Computed values

When ordered Cd0.5Zn0.5S (space group P3m1, No. 156) ((0001) biaxial strain, ε = +2%) is calculated with HSE06 hybrid DFT, the computed smallest direct gap is 2.329 eV.

We ran DFT (PBEsol) on Sn3Si3GeC3 (space group Cm, No. 8) and found that its formation energy is 0.43 eV per atom.